Compound  Symmetry  System  Theory  Remark  Result
amorphous SiO2 with 4.1 Si-CH3 per nm²  -  N atom (in F2N; bonded to 2 F, and to C of the surface) of reacted NF3 (split into CH3F2N (with CH3 from the slab, with no bond to the surface) and F (on Si)), coverage 0.69 per nm²  PBEsol ΔSCF on r2SCAN+rVV10 geometries  its lab check passed, but had no case like this; one small patch, and a learned potential made the glass; other products may be lower  N 1s core-level binding energy (CLBE, from the surface's pre-adsorption vacuum level, aligned to one measured peak) 409.78 eV
*CH3NC(CH3)O + *O → *CH3C(O)NCH2 + *OH on Ir(111)  -  -  rev-vdW-DF2  not checked against measurements  reaction energy E_rxn, non-interacting separate adsorbates 0.18 eV
gaseous IrOF4  -  name: tetrafluorooxoiridium  binary-encounter-Bethe (BEB) theory on Hartree-Fock orbitals with an ωB97M-V threshold  not checked against measurements; its ionization threshold is unsure; Hartree-Fock's electronic state may differ from DFT's  Maxwellian-averaged ionization rate coefficient at an electron temperature of 2 eV 1.6e-17 m³/s; Maxwellian-averaged ionization rate coefficient at an electron temperature of 3 eV 2.7e-16 m³/s; Maxwellian-averaged ionization rate coefficient at an electron temperature of 5 eV 3.3e-15 m³/s; Maxwellian-averaged ionization rate coefficient at an electron temperature of 10 eV 3e-14 m³/s
aqueous-phase silicon–oxygen bond scission by OH⁻ in silicon oxynitride modeled as the Si(NHSiH3)(OSiH3)(OH)-OSiH3 cluster  -  3 additional explicit water molecules, 1 M etchant, associative mechanism  B3LYP-D4/C-PCM  this method missed its lab check  Gibbs free energy rise ΔG (25 °C, between the two barrier-defining points of ωB97M-V) 63.7 kJ mol⁻¹
a single Rh adatom on bare WC(0001), ending in W  -  unreacted with the surface  RPBE  the same calculation in r2SCAN+rVV10 missed its lab check  adsorption energy relative to the isolated gas-phase atom (positive = exothermic) 5.33 eV
2H-MoS2  P63/mmc  N on S's site, 2H polytype, at the measured lattice, charge 0, C3v symmetry, local vibrational mode: the highest of 3  GGA-PBEsol  -  harmonic vibrational wavenumber 584 cm-1
coherent epitaxial Pt film on Mg(0001)  -  3 ML coverage  r2SCAN+rVV10  -  work function 5.22 eV; closest film–substrate contact to Mg, first film layer 2.67 angstrom; magnitude of the Hirshfeld spin population N↑ − N↓ per atom in the top layer 0.00 Bohr magnetons; surface d-band center vs. EF, top layer -2.03 eV
a-InGaZnO (In:Ga:Zn = 2:2:1)  -  O atom (bonded to 1 In and 2 Ga at 1.80 to 2.10 Å), pristine, quenched model 1  r2SCAN with semicore states  such values missed their lab check; a learned potential made the glass  ¹⁷O quadrupolar coupling constant C_Q 5.12 MHz
fluorinated β-Ga2O3 (010) surface with an F coverage of 11.6 nm⁻²  -  reaction Ga* + F* + Sn(acac)2(g) → Ga(acac)* + SnF(acac)(g) at a top Ga atom (originally bonded to 3 F and 2 O), surface unit cell of 1.37 nm²  HSE06-D3(BJ)//r2SCAN+rVV10  not checked against measurements; the surface is metastable, as it has a lower form  ligand uptake energy (negative = exothermic) -1.31 eV
gas-phase ligand exchange between SiHCl3 and SiH(CH3)3 to form SiH2Cl2 and SiCl(CH3)3  -  -  PW6B95-D3(BJ)//ωB97X-D3(BJ)  not checked against measurements  activation enthalpy at 298 K relative to the separated reactants on the singlet surface 144.6 kJ mol⁻¹
gas-phase reaction Al(CH3CH(CH2)CH3)2(MeCp) → Al(CH3CH(CH2)CH3)(MeCp)(CH3) + CH3CHCH2  -  -  r2SCAN+rVV10//PBE0-D3(BJ)  not checked against measurements  reaction enthalpy at 298 K 83.7 kJ mol⁻¹
Ru (0001), bare  -  tricarbonyl(1,3-cyclohexadiene)ruthenium adsorbed on a full inhibitor layer of bis(dimethylamino)dimethylsilane (bound by SiMe2(NMe2)2 → SiC6H17N2* + ½ H2; 1.9 per nm²), less one molecule per cell,, cell footprint 1.57 nm², gas pressure set to 10 Pa  transition-state theory on optB88-vdW//r2SCAN+rVV10  not checked against measurements; with estimated vibrations  log10(equilibrium coverage) of the molecularly adsorbed species at 250 °C, as a fraction of sites and with reactions neglected 0.0